(101)-oriented alpha-cristobalite SiO2 with 4.9 Q3 Si-OH surface sites per nm², band of the O-H stretch of hydrogen-bonded OH bonded to Si (one mode per cell) at the reacting site before the step O-HfCl3* + MeNH2 → O-HfCl2(NHMe)* + HCl (earlier: HfCl4 binds at O-H and loses Cl as HCl), in-plane cell area of 1.6 nm²
functional: r2SCAN+rVV10
average length of the stretching bonds: 0.969 Å
Cartesian spring constant between the bonded atoms along the internuclear axis: 45.3 eV/Å²
HB length (H...Cl): 2.26 Å